Ba2Ca(BO3)2 (space group R-3m) was studied in HSE06, on the structure from r2SCAN, of the electrons alone, at long wavelengths, where its HSE06 refractive index equals 1.768 and its HSE06-calculated refractive-index anisotropy Δn equals 0.123.